With r2SCAN+U, we obtain for Sr3LaCo2O8 [Amm2] a magnetization M of 0.0 μ_B/atom. Experimentally, La0.5Sr1.5CoO4 (alloy, K2NiF4 type, I4/mmm) has a saturation moment per atom of 0.071 μB (0 K). With DFT-r2SCAN, we obtain for LaGd15Bi16O48 [R3] (remark: the magnetic order is undecided) a largest local moment of 6.85 μB, a μ0M of 0.06 T and an energy advantage of parallel spin alignment over the best alternative arrangement of -3 meV per magnetic atom. Calculations on Ti5Co6Cu [Immm, orthorhombic] with DFT-r2SCAN yield a cell volume per atom of 13 Å3/atom. Calculations on Mg2CdSe3 [Cc, monoclinic] with DFT-HSE06 yield a cell volume per atom of 27 Å3/atom. Calculations on a CaIn5O8(100) slab [F-43m, cubic] with DFT-r2SCAN yield a γ_surf of 0.7 J/m^2. Calculations on Gd(SH)S [R-3m, rhombohedral] with DFT-HSE06 yield a computed Eg of 3.6 eV. With DFT-r2SCAN, we obtain for Rh5B2 [C2/c, monoclinic] (remark: +1.26 eV and +2.15 eV on other faces) a r²SCAN adsorption energy difference ΔE_C* − ΔE_O* of 2.094 eV. Calculations on an Y3InN2(10-10) slab [P6_3/mmc, hexagonal] with r2SCAN+rVV10 yield an electron work function of 3.0 eV.